First-principles data

r²SCAN shifted to the HSE06 gap gives CsCaAsO4 (space group P21/m) a n (E ∥ b, λ = 589 nm) of 1.66, a principal index of refraction at λ = 589 nm with vibration direction 34° from c of 1.67 and a real part of the refractive index at 589 nm with the electric field 17° off the a axis of 1.69. r2SCAN predicts that Sc5HfRh4 (space group P4/mmm) has a mean net atomic charge of Sc from Bader analysis of 1.50 e, a mean net atomic charge of Hf from Bader analysis of -0.82 e and a mean net atomic charge of Rh from Bader analysis of -1.66 e.